Simulation summary

formula; symmetry; system; functional; remark; result
ZnCdSn4O6; Cm; -; PBE; -; "length of lattice vector a 9.898 angstrom; b lattice parameter 5.492 angstrom; c-axis length 8.595 angstrom; mass per unit volume 5.786 g cm⁻³; mean distance to the closest neighbouring atom 2.160 angstrom; angle between the a and c axes of the conventional cell 113.1 °"
rhombohedral Fe6TeSe5; R3; pressure: 8 GPa; r2SCAN; -; net magnetic moment μ 0.00 μB/atom
rhombohedral HgMnS2; R3m; -; SevenNet-0 (machine-learned potential); not the ground state; ΔEf -0.33 eV atom⁻¹
trigonal WSeTe; P-3m1; P-3m1 ordering, 10% unlike pairs; PBE+D3(BJ); -; energy relative to the ordered P63mc structure 5.172 meV/atom